InB5P3Sb3 (P3m1) was studied in r2SCAN meta-GGA, where its DOS within ~0.4 eV of E_F equals 0.137 states/eV per atom.
TaZrHfO6 (I4mm) was studied in r2SCAN meta-GGA, where its DOS within ~0.4 eV of E_F equals 0.446 states/eV per atom.
Within rVV10, C20H20F6O4PS12 (P-1) (at 3 GPa) is found to have a DOS within ~0.4 eV of E_F of 0.060 states/eV per atom.
Rh13Cr3 (Amm2) (at 16 GPa) was studied in r2SCAN meta-GGA, where its DOS within ~0.4 eV of E_F equals 1.019 states/eV per atom and its electron spin polarization in an energy window around E_F equals 13.00 %.
Within HSEsol, ordered Ba0.5Sr0.5Si2 (P6/mmm) (lattice fixed to that of BaCaSi4) is found to have a DOS within ~0.4 eV of E_F of 0.409 states/eV per atom.
Within HSE06 hybrid DFT, MnFe8Pt2Pd (Amm2) (+6.75% shear strain between [001] and [010]) (remark: not the ground state; doubtful: the cells may differ in a second way, such as a distortion that only some of them made, so their differences needn't come from the stated change) is found to have a DOS within ~0.4 eV of E_F of 0.373 states/eV per atom.
Ni7Co2Fe3 (C2) (under biaxial strain of -2% in the (001) plane) was studied in HSE06 hybrid DFT, where its DOS within ~0.4 eV of E_F equals 0.202 states/eV per atom, its electron spin polarization in an energy window around E_F equals 3.08 % and its maximum atom-resolved spin moment equals 3.340 μB.
Within BEEF-vdW, Ni3Pt4RuSi4 (Pm) is found to have a DOS within ~0.4 eV of E_F of 0.333 states/eV per atom.
NpLi3S4 (Fmmm) was studied in DFT (PBEsol), where its DOS within ~0.4 eV of E_F equals 0.574 states/eV per atom, its electron spin polarization in an energy window around E_F equals 99.75 %, its VRH shear modulus G equals 27.81 GPa, its Young's modulus E in the Hill approximation equals 70.33 GPa, its Poisson's ratio from the Hill-averaged bulk and shear moduli equals 0.265 and its polycrystalline longitudinal sound velocity equals 4.398 km s⁻¹.
Within r²SCAN+D3(BJ)-ATM+SOC, AuBF5 (P4/n) (remark: doubtful: differences from other cells or methods may come from unequal k-meshes, smearings or other settings) is found to have a DOS within ~0.4 eV of E_F of 0.154 states/eV per atom.
Rh6NbHf3Y2 (I4mm) was studied in r2SCAN meta-GGA, where its DOS within ~0.4 eV of E_F equals 0.734 states/eV per atom.
ordered Mg1.5Zn0.25Cd0.25CoSi (Cm) was studied in r2SCAN meta-GGA, where its DOS within ~0.4 eV of E_F equals 0.319 states/eV per atom.
Within r²SCAN+D3(BJ), ordered ZrTe1.25S0.75 (Cm) (remark: doubtful: the average over energy may be far from the value at the Fermi level itself, and can even change the other way) is found to have a DOS within ~0.4 eV of E_F of 0.177 states/eV per atom.
Ag6TiZr2Hf3 (Cmm2) was studied in r2SCAN meta-GGA, where its DOS within ~0.4 eV of E_F equals 0.518 states/eV per atom.
PdMoB2 (Pnma) was studied in r2SCAN meta-GGA, where its DOS within ~0.4 eV of E_F equals 0.247 states/eV per atom.
Within r2SCAN meta-GGA, Ga4RhRu5Mn2 (Cm) (remark: not the ground state) is found to have a DOS within ~0.4 eV of E_F of 0.570 states/eV per atom, an electron spin polarization in an energy window around E_F of 33.29 % and a maximum atom-resolved spin moment of 3.434 μB.